DFT results

monoclinic ordered Fe2Ga2Si0.5Ge0.5 (space group No. 12) by PBEsol+SOC (remark: not the ground state; doubtful: it includes the strain energy of another functional's geometry) -> mixing enthalpy with respect to P-3m1 Fe2Ga2Ge and P-3m1 Fe2Ga2Si 18.29 meV atom⁻¹